Task: estimate the DFT-LDA result for BaH2 in Fm-3m.
Answer: computed band gap 0.87 eV

Task: estimate the GGA-PBE result for tetragonal cerium vanadate in I41/amd.
Answer: largest spin moment on one atom 0.772 μB

Q: What does HSE06@PBE give for Br4HgMg in P-4m2?
A: The computed smallest direct gap is 3.104 eV.

Task: estimate the GGA-PBEsol result for Ba2SnTe4 in I4/mmm.
Answer: energy of formation -0.89 eV per atom

Q: What does GFN1-xTB (tight binding) give for Nb3Se8Ta in P2/m (+1.5% axial strain along [100] at fixed cross-section)?
A: The computed band gap is 0.00 eV.

Q: What does LDA+U give for O5TiW in I4mm (remark: doubtful)?
A: The mean electron mass is 0.38 electron masses.

Q: What does r²SCAN give for Al3CoNbTi in Amm2 (remark: doubtful: it includes the strain energy of another functional's geometry)?
A: The energy of formation is -0.37 eV per atom.

Task: estimate the GGA-PBEsol result for zinc telluride (ZnTe) in F-43m (+3% (001) biaxial strain, out-of-plane dimension fixed) (remark: doubtful).
Answer: mean electronic relative permittivity 9.416
In experiments on unstrained ZnTe (zincblende, F-43m), the electronic permittivity is 7.3.

Task: estimate the SevenNet-l3i5+D3(BJ) (machine-learned potential) result for KLiO6Ta2 in R3 (remark: without LO-TO splitting).
Answer: top optical phonon 926 cm⁻¹

Task: estimate the DFT-LDA result for GeIrPtSi in Pmn21 (remark: doubtful: it includes the strain energy of another functional's geometry).
Answer: energy of formation -0.62 eV per atom

Q: What does r²SCAN give for barium monoferrite (BaFe2S4) in I4/m (+2.4% biaxial strain in the (001) plane)?
A: The lattice constant a is 7.925 Å, the lattice constant c is 5.318 Å, the density is 3.751 g/cm³, the mean distance to the nearest neighbour is 2.384 Å, the shortest distance from Ba to its first shell of neighbours is 3.356 Å and the longest distance from Ba to its first shell of neighbours is 4.180 Å.
As measured, unstrained BaFe2S4 (β, I4/m) has a = 7.678, c = 5.292 Å.

Q: What does PW91 give for Ti2P in P-62m?
A: The volume is 14.9 Å³ per atom.